Calculated properties

r²SCAN predicts that tetragonal CsNaH₂ (P4/mmm) has a volume of 24.0 Å³/atom.